formula & symmetry & method & result & measured \\
\hline
SrYb(CN2)Br2 & Cm, monoclinic & r2SCAN shifted to the HSE06 gap+SOC & n at 589 nm along the indicatrix axis 23° from the crystallographic c axis 1.91; refractive index for 589 nm light polarised parallel to the b-axis 1.93; n(589 nm) at 15° from the a axis 2.16 & - \\
KNaAg2I4 & I222, orthorhombic & r2SCAN+rVV10 shifted to the HSE06 gap & refractive index along the a axis at 589 nm 2.18; refractive index for 589 nm light polarised parallel to the b-axis 2.14; n (E ∥ c, λ = 589 nm) 1.99 & - \\
PaCmO4 & R-3m & r2SCAN shifted to the HSE06 gap & n⊥c (λ = 589 nm) 2.21; n (E ∥ c, λ = 589 nm) 2.28 & - \\
AuGaTe2 & P1, triclinic & r2SCAN+rVV10 shifted to the HSE06 gap & refractive index at 589 nm in a direction 45° from the b axis 3.68; RI at 589 nm (other vibration direction at 45° to the b-axis) 4.19; n(589 nm) at 22° from the a axis 4.68 & - \\
RbIF2 & R-3m, rhombohedral & r2SCAN shifted to the HSE06 gap+SOC & n⊥c (λ = 589 nm) 1.52; n (E ∥ c, λ = 589 nm) 1.76 & - \\
Na3Al2As3 & Cmcm, orthorhombic & r2SCAN shifted to the HSE06 gap & refractive index along the a axis at 589 nm 3.12; refractive index for 589 nm light polarised parallel to the b-axis 2.94; n (E ∥ c, λ = 589 nm) 3.31 & - \\
Rb3V3O8 & P-3m1, trigonal & r2SCAN+U shifted to the HSE06 gap & n⊥c (λ = 589 nm) 2.02; n (E ∥ c, λ = 589 nm) 1.99 & - \\
Cs3Sm2AcTe6 & C2/m, monoclinic & r2SCAN+rVV10 shifted to the HSE06 gap & refractive index n for 589 nm light polarised normal to (001) 2.55; refractive index for 589 nm light polarised parallel to the b-axis 2.75; refractive index along the a axis at 589 nm 2.75 & - \\
Li4RuSbO6 & C2 & r2SCAN shifted to the HSE06 gap & refractive index n for 589 nm light polarised normal to (001) 1.94; refractive index along the a axis at 589 nm 2.41; refractive index for 589 nm light polarised parallel to the b-axis 2.48 & - \\
W2MoSe4S2 & P3m1, trigonal & r2SCAN+rVV10 shifted to the HSE06 gap & n⊥c (λ = 589 nm) 4.66; n (E ∥ c, λ = 589 nm) 3.17 & - \\
Ba2ScAlSe5 & Cmc21, orthorhombic & r2SCAN+rVV10 shifted to the HSE06 gap & refractive index along the a axis at 589 nm 2.61; refractive index for 589 nm light polarised parallel to the b-axis 2.55; n (E ∥ c, λ = 589 nm) 2.53 & - \\
Cu5O2(SeO3)2Cl2 & P21/c & r2SCAN shifted to the HSE06 gap & n(589 nm) at 30° from the a axis 2.14; refractive index for 589 nm light polarised parallel to the b-axis 2.22; n at 589 nm along the indicatrix axis 24° from the crystallographic c axis 2.26 & - \\
Ag2Ta2O3F6 & P212121, orthorhombic & r2SCAN shifted to the HSE06 gap & refractive index along the a axis at 589 nm 1.82; refractive index for 589 nm light polarised parallel to the b-axis 1.80; n (E ∥ c, λ = 589 nm) 1.80 & - \\
Rb2NpO3 & Cmc21, orthorhombic & r2SCAN shifted to the HSE06 gap & refractive index along the a axis at 589 nm 1.74; refractive index for 589 nm light polarised parallel to the b-axis 1.85; n (E ∥ c, λ = 589 nm) 2.01 & - \\
Cs4PtTe & P4/mmm, tetragonal & r2SCAN shifted to the HSE06 gap & n⊥c (λ = 589 nm) 2.27; n (E ∥ c, λ = 589 nm) 2.26 & - \\
Bi2CdS4 & C2/m & r2SCAN shifted to the HSE06 gap+SOC & n at 589 nm along the indicatrix axis 10° from the crystallographic c axis 4.05; n(589 nm) at 36° from the a axis 4.19; refractive index for 589 nm light polarised parallel to the b-axis 4.56 & - \\
Rb3NiO3 & Cmcm, orthorhombic & r2SCAN+U shifted to the HSE06 gap & refractive index along the a axis at 589 nm 2.03; refractive index for 589 nm light polarised parallel to the b-axis 1.89; n (E ∥ c, λ = 589 nm) 1.63 & - \\
LiSbSeS & Cc, monoclinic & r2SCAN shifted to the HSE06 gap & refractive index for 589 nm light polarised parallel to the b-axis 1.98; n (E ∥ c, λ = 589 nm) 3.38; refractive index n at 589 nm for polarisation normal to (100) 3.24 & - \\
HgTe & P3221, trigonal & r2SCAN+rVV10 shifted to the HSE06 gap & n⊥c (λ = 589 nm) 5.24; n (E ∥ c, λ = 589 nm) 6.81 & HgTe (F-43m): refractive index 3.7 \\
C8H7EuO9S & P-1 & r2SCAN+rVV10 shifted to the HSE06 gap & refractive index at 589 nm in a direction 52° from the b axis 1.61; n(589 nm) at 33° from the a axis 1.79; n at 589 nm along the indicatrix axis 22° from the crystallographic c axis 1.89 & - \\
TaSe4Cl6 & P-1, triclinic & r2SCAN+rVV10 shifted to the HSE06 gap & n(589 nm) at 28° from the a axis 1.96; refractive index at 589 nm in a direction 26° from the b axis 2.57; n at 589 nm along the indicatrix axis 47° from the crystallographic c axis 2.62 & - \\
Bi2InO4Br & P4/mmm, tetragonal & r2SCAN shifted to the HSE06 gap & n⊥c (λ = 589 nm) 2.41; n (E ∥ c, λ = 589 nm) 2.33 & - \\
Rb5Ti2F12 & P1, triclinic & r2SCAN+U shifted to the HSE06 gap & refractive index at 589 nm in a direction 45° from the b axis 1.46; n(589 nm) at 24° from the a axis 1.46; RI at 589 nm (other vibration direction at 45° to the b-axis) 1.47 & - \\
NaEuPS4 & P21/m, monoclinic & r2SCAN shifted to the HSE06 gap & n at 589 nm along the indicatrix axis 30° from the crystallographic c axis 2.17; refractive index for 589 nm light polarised parallel to the b-axis 2.31; n(589 nm) at 15° from the a axis 2.32 & - \\